Simulation summary

non-crystalline In-Zn oxide of metal composition In:Zn = 2:1, O atom (bonded to 4 In; 2.68 Å from the defect) at an O vacancy holding two H (charge 0; as two H on metals; the missing O was bonded to 4 In; nearest metals In at 2.1 Å, In at 2.2 Å, In at 2.7 Å, In at 3.0 Å and In at 3.5 Å) / LAK on r2SCAN geometries (remark: such values missed their lab check; a learned potential made the glass; the structure isn't a minimum in HSE06) / quadrupole coupling C_Q of ¹⁷O -2.15 MHz
amorphous In-Ga-Zn-O (In:Ga:Zn = 1:3:2), O atom (bonded to 1 In and 2 Ga; 2.91 Å from the defect) at an O vacancy holding one H (charge -1; as H on metal; the missing O was bonded to 1 Ga and 3 Zn; nearest metals Ga at 1.6 Å, Zn at 1.6 Å, Ga at 2.0 Å, Ga at 3.2 Å and Ga at 3.3 Å) / HSE06 on r2SCAN geometries (remark: such values missed their lab check; a learned potential made the glass; it may ionize in a larger cell; metals trap two of the electrons, and in HSE06 such forms are almost never as stable as charge +1; the sign means little, as η is near 1) / quadrupole coupling C_Q of ¹⁷O 4.65 MHz
Pt [Fm-3m, #225], Pd replacing Pt at the coherent twin interface with (111) twin plane / RPBE on r2SCAN geometries (remark: not checked against measurements) / segregation energy (on the site nearest the fault plane, negative if bound) -0.004 eV / segregation energy (on the lowest site near the fault, negative if bound) -0.011 eV
zinc blende InP, substitutional antimony on the indium site (Sb_In), charge +2, atom: P with 1 Sb at 2.52 Å and 3 In at 2.63 Å, 2.5 Å from the defect / PBEsol ΔSCF on r2SCAN geometries (remark: such values missed their lab check, which had only other elements; one k-point can split like atoms by about 0.3 eV) / core-level P 2p binding-energy shift (relative to the perfect crystal) 1.04 eV
POF3(ads) → PF3(ads) + O(ads) on Ir(111) with a preadsorbed PF3 density of 2.9 nm⁻², simulation cell of 1.03 nm² in the surface plane / harmonic transition-state theory on RPBE//rev-vdW-DF2 / log10 of the backward rate constant in s⁻¹ (300 °C, per site at unit coverages) 5.1
gas-phase reaction MoOF4 → MoOF3 + F / PBE0-D3(BJ) / Mo-F distance to the leaving ligand in the reactant 1.833 Å / total Wiberg-Mayer bond order to the leaving ligand 0.76 / relaxed force constant of the bond that breaks 451 N/m / Bader charge on the leaving ligand in the reactant -0.59 e / electronic dissociation energy to unrelaxed fragments 498 kJ/mol
unsupported 6-cation-layer (100) slab cleaved from ferroelectric o-HfO2 (Pca21), 25 Å² surface cell with 1 O chemisorbed on each side in a peroxide configuration, polar along [001] / r2SCAN+rVV10 (remark: not checked against measurements) / mean bond length in cation layer 1 (counted from the surface, mean of both faces) 2.096 Å / mean bond length in cation layer 2 (counted from the surface, mean of both faces) 2.117 Å / mean bond length in cation layer 3 (counted from the surface, mean of both faces) 2.123 Å
adsorbate-free W(110), surface W atom (bonded to 10 W, and to O of the adsorbate; 0.1 Å above the adsorbate-free surface's top heavy atom) beside intact adsorbed BuOH, surface concentration Γ = 0.88 nm⁻² / RPBE ΔSCF on r2SCAN+rVV10 geometries (remark: its lab check passed, but had no case like this) / core-level W 4f7/2 binding energy (from the Fermi level, calibrated to one measured line) 31.42 eV / core-level W 4f7/2 binding-energy shift (relative to the substrate's own line) 0.03 eV
AlEt3 adsorbed on bare RuAl(110), molecular adsorption, coverage 1.00 nm⁻² / r2SCAN+rVV10 / largest change in C-C bond length on adsorption -0.011 Å
α-cristobalite SiO2(101) with a single-silanol density of 4.9 nm⁻², band of the O-H stretch of weakly hydrogen-bonded OH bonded to Si (2 modes per cell) at the reacting site before the step O-H* + SiMe2(NMe2)2 → O-SiMe2(NMe2)* + HNMe2, lateral cell size 1.6 nm² / r2SCAN+rVV10 / mean length of the stretching bonds 0.968 Å / Cartesian force constant between the bond's two atoms (along the bond) 47.1 eV/Å² / hydrogen-bond length from H to O 2.30 Å
gas-phase reaction ScI → Sc + I / a collision-limit estimate on ωB97M-V//PBE0-D3(BJ) (remark: not checked against measurements; spin-contaminated; a ground state's spin is unsure) / log10 of an upper bound on the high-pressure rate constant in s⁻¹ (200 °C) -15.5 / log10 of an upper bound on the high-pressure rate constant in s⁻¹ (300 °C) -10.2 / log10 of an upper bound on the high-pressure rate constant in s⁻¹ (400 °C) -6.4
dissociative attachment process e + AlHI → H⁻ + AlI in the gas phase / ωB97M-V//ωB97X-D3(BJ) (remark: not checked against measurements) / thermochemical threshold energy at 0 K 0.65 eV
vacant O site near the boundary between non-crystalline HfO2 and non-crystalline Al2O3, a-HfO2 side, 4.1 Å from interface 2, site with 3 Hf nearest neighbors / r2SCAN (remark: one site in one model; shallow levels aren't counted; a lower structure may be missing) / stable charge with the Fermi level at the VBM of amorphous HfO2 2 e / stable charge with the Fermi level at the CBM of amorphous HfO2 0.00 e
La substituting for Hf paired with an O vacancy at the 180° domain wall on (010) in polar orthorhombic (Pca2₁) HfO2, wall: tetragonal pattern retained and polar layers in register, charge: +1, defect positions: (0, 0, 0) and (-0.25, -0.25, -0.25) in nonpolar parent cell, site: O (CN 3), wall area per complex: 53 Å² / r2SCAN+rVV10 (remark: not checked against measurements; the defect's form is only metastable; uncorrected for its images' field, which can attract the wall; the defect changes its form as the wall passes) / size of its energy difference between the two domains 0.336 eV
ZrN [Fm-3m, #225], unsupported nanowire of diameter 0.61 nm with its axis along [110], made, 8 atoms/cell, cell formula Zr4N4, 300 K, I ∥ wire axis / PBEsol on rescaled r2SCAN geometries (remark: not checked against measurements) / ballistic conductance (Fermi level shifted by -0.2 eV) 2.93 G₀ / ballistic conductance (Fermi level shifted by -0.1 eV) 1.30 G₀ / ballistic conductance (Fermi level shifted by +0.1 eV) 1.42 G₀ / ballistic conductance (Fermi level shifted by +0.2 eV) 3.66 G₀
substitutional Al on the Ti site in the TiN(001)/m-HfO2(010)/TiN(001) MIM stack, O-rich by 3.7 per nm², at interface 1 in the electrode's terminating plane, bound to 5 N + 1 O, defect density 9.4×10¹³ per cm² / HSE06 (remark: one site in one model) / Bader charge of the Al atom 2.53 e
ZnO:I (P63mc, [I] = 1.2×10²¹ cm⁻³, 2.78% of O sites), neutral dopants in a periodic supercell, undoped r2SCAN lattice parameters, without SOC / HSE06 on r2SCAN geometries (remark: this method missed its lab check) / optical effective mass along c (undoped host with as many electrons in rigid bands) 0.435 m_e / optical effective mass perpendicular to c (undoped host with as many electrons in rigid bands) 0.453 m_e
substitutional F on the O site in amorphous In-Ga-O (In:Ga = 2:1), O site originally coordinated by Ga (1.90 Å) and three In (2.14, 2.20 and 2.43 Å) / r2SCAN (remark: a learned potential made the glass; not checked against measurements; one site in one model; includes a lasting rearrangement of the glass) / transition level below conduction band (+1/-1) -1.88 eV
β-Si3N4(10-10) with a mixed termination of 4.5 NH2 nm⁻² and 4.5 NH nm⁻², etch step (*N)3Si(OH) + H2O(g) → (*N)2Si(OH)2 + *NH (H2O breaking the Si-N back bond), periodic slab with a lateral area of 1.32 nm² / HSE06-D3(BJ)//r2SCAN+rVV10 / calculated gap of the thin slab with its surface states (before the step) 4.79 eV / highest occupied level of the slab (before the step, relative to vacuum) -5.65 eV / lowest unoccupied level of the slab (before the step, relative to vacuum) -0.87 eV
amorphous In-Ga-Zn-O (In:Ga:Zn = 2:1:1), In atom (bonded to 6 O; 3.75 Å from the defect) at interstitial H (charge -1; as H on metal; nearest metals Ga at 1.5 Å, In at 2.3 Å, In at 2.9 Å, In at 3.1 Å and In at 3.3 Å) / HSE06 on r2SCAN geometries (remark: such values missed their lab check, which had only other elements; a learned potential made the glass; usually not the lowest form at this charge; includes a lasting rearrangement of the glass) / quadrupole coupling C_Q of ¹¹⁵In 201 MHz
intermediate of the gas-phase oxygen transfer WO3 + CO → WO2 + CO2, singlet, both breaking and forming bonds present / ωB97X-D3(BJ) / entropy at 298 K and 1 bar relative to the separated reactants -145.6 J/(mol K) / W-C distance (additional bond between the two reactants) 2.08 Å / W-C Mayer bond order (additional bond between the two reactants) 0.92 / W-O distance (additional bond between the two reactants) 3.20 Å / W-O Mayer bond order (additional bond between the two reactants) 0.14 / total Hirshfeld charge on the first reactant's atoms 0.02 e
wurtzite GaN with 16.7% Sc on the cation sublattice, (0001) film, in-plane biaxial strain -2%, a single quasi-random Ga40Sc8N48 configuration / r2SCAN+rVV10 (remark: this method missed its lab check) / optical permittivity perpendicular to c 5.49 / optical permittivity along c 5.75
reaction of Si(NHSiH3)F2-NHSiH3 (SiN cluster model) with liquid water to break the Si-N bond, 3 additional explicit water molecules, pure water, associative mechanism / ωB97M-V/C-PCM//B3LYP-D4 (remark: this method missed its lab check; ωB97M-V's Si-N barriers are far below those from measured etch rates) / Gibbs energy barrier at 25 °C (largest rise from the reactants or any minimum reached first) 44.0 kJ/mol / log10 of the Eyring rate per bond in s⁻¹ (25 °C, in pure water) 5.1
Ga on Al's site near the interface of amorphous Al2O3 on amorphous InGaZn4O7, 2.0 Å into the amorphous Al2O3 from interface 1, at a site bonded to 4 O / r2SCAN (remark: one site in one model; shallow levels aren't counted) / stable charge across the gap of amorphous InGaZn4O7 0.00 e
a-InGaZnO4 at a low density of 5.24 g/cm³, O atom (neighbours Ga at 1.83 Å (which has 4 O), Zn at 1.88 Å (3 O), Zn at 1.90 Å (3 O); 3.32 Å from the defect) at an O vacancy holding one H (charge +1; as H on metal; the missing O was bonded to 1 In and 2 Zn; nearest metals Zn at 1.8 Å, In at 2.2 Å, Zn at 2.9 Å, Ga at 3.1 Å and Ga at 3.2 Å) / r2SCAN (remark: such values missed their lab check; a learned potential made the glass) / quadrupole coupling C_Q of ¹⁷O 5.52 MHz / field-gradient asymmetry η 0.16
decomposition AlH2F* → AlHF* + H* over Al-terminated γ-TiAl(110) / optB88-vdW//rev-vdW-DF2 (remark: the same calculation in rev-vdW-DF2 missed its lab check; a bond is so stretched that an adsorbate may be little more than its pieces) / activation barrier from the adsorbed reactant 0.18 eV
Si(100)-(2×1) with one H on each dimer atom and adsorbed ZrCl4, molecular adsorption, coverage 0.85 nm⁻² / r2SCAN+rVV10 (remark: not checked against measurements) / adsorption energy (negative if bound) -0.47 eV
gaseous CH3CO, name: acetyl radical / binary-encounter-Bethe (BEB) theory on Hartree-Fock orbitals with an ωB97M-V threshold (remark: not checked against measurements) / total electron-impact ionization cross section at 10 eV 0.115 Å² / total electron-impact ionization cross section at 12 eV 0.259 Å² / total electron-impact ionization cross section at 15 eV 0.493 Å² / total electron-impact ionization cross section at 20 eV 1.42 Å² / total electron-impact ionization cross section at 30 eV 3.27 Å² / total electron-impact ionization cross section at 50 eV 5.04 Å²
a 3-atom Co cluster on TiN(111), with a full layer of F in the places of the next N, lowest form found, unreacted with the surface / r2SCAN+rVV10 (remark: this method missed its lab check; rests on an intact structure that is metastable against reacting with the surface; an idealized termination; the reference is hcp Co, though this method puts fcc lower) / energy per atom relative to the bulk metal 3.16 eV
Si-terminated tetragonal MoSi2(112) surface with one Si atom at 4.4 Å depth replaced by Nb / r2SCAN+rVV10 on rescaled rev-vdW-DF2 geometries (remark: the same calculation in rev-vdW-DF2 missed its lab check on pure metals) / substitution energy (Nb taken from solid Nb, Si returned to solid Si) 1.67 eV
2H-WS2 [P6_3/mmc, #194], substitutional arsenic on the sulfur site (As_S) / r2SCAN+rVV10 with HSE06 band edges (remark: this method missed its lab check) / highest stable charge 0.00 e / lowest stable charge -1 e
free-standing ZrO2 slab (parent phase: antipolar orthorhombic Pbca, orientation: (001), cation layers: 6), indices referred to a 10.1 × 5.3 × 5.1 Å cell, in-plane lattice parameters optimized, as-cut areas used, clean surfaces / LDA on r2SCAN+rVV10 geometries (remark: not checked against measurements) / surface energy (mean of both faces) 1.91 J/m² / energy relative to the bulk monoclinic (P21/c) phase 552.8 meV per cation / energy of the crystal that it was cut from relative to the bulk monoclinic (P21/c) phase 26.4 meV per cation / magnitude of the difference between its faces' vacuum levels 0.00 eV